DFT results

Cr1 F6 In1 Sc1 in #5, neutral interstitial F, 27-site supercell; DSH; calculated widest band gap in the vicinity of the Fermi level: 6.454 eV; calculated gap between the highest occupied and lowest unoccupied levels: 6.454 eV; total spin moment m_s of the cell: 11 μ_B; largest on-site spin moment: 3.414 μ_B